Simulation summary

We ran B3LYP-D4/C-PCM on the first intermediate of F⁻ attack on the Si-Ge bond of the SiGe cluster model SiH2(GeH3)-GeH3 in aqueous solution (6 further explicit waters, etchant at 1 mol/L, associative path; at this point: adduct) and found that its silicon–germanium separation along the bond to the leaving group is 2.393 Å, its Si–F bond distance (new bond) is 1.928 Å and its ∠(new ligand–central atom–leaving group) is 90 deg.
We ran B3LYP-D4/C-PCM on the first intermediate of F⁻ attack on the Si-Ge bond of the SiGe cluster model Si(GeH3)(SiH3)(OH)-GeH3 in aqueous solution (3 further explicit waters, etchant at 1 mol/L, associative path; at this point: adduct) and found that its silicon–germanium separation along the bond to the leaving group is 2.554 Å, its Si–F bond distance (new bond) is 1.805 Å and its ∠(new ligand–central atom–leaving group) is 175 deg.